First-principles data

GaBAsN in Cm; DFT (PBEsol); CBM effective mass: 0.38 m₀
YSc2Al3N6 in P2/m; DFT (PBE); CBM effective mass: 0.30 m₀
ordered SnS0.25Se0.5Te0.25 in Pm, sheet, layer count 2; DFT-LDA; CBM effective mass: 0.16 m₀
CdI2-type HfSe2, sheet, layer count 2; rev-vdW-DF2; CBM effective mass: 0.32 m₀
2H-SnS2; PBE+D3; CBM effective mass: 0.38 m₀
ordered Mg0.5Cd0.5SiAs2 in I-4; DFT (PBEsol); CBM effective mass: 0.12 m₀
NiTiCl6 in R3, sheet, 1 layer; rev-vdW-DF2 (remark: doubtful); CBM effective mass: 5.53 m₀
MoSeTe in P-3m1, sheet, 3 layers; DFT-LDA; CBM effective mass: 0.56 m₀
In2AlGaS6 in R3; DFT (PBE); CBM effective mass: 0.09 m₀
Li2PtH4 in I4/mmm; DFT (PBEsol); CBM effective mass: 0.36 m₀
Al3As2P in I-4m2; DFT (PBEsol) (remark: doubtful); CBM effective mass: 0.32 m₀
YScTa2O8 in P1; DFT (PBE) (remark: doubtful); CBM effective mass: 2.14 m₀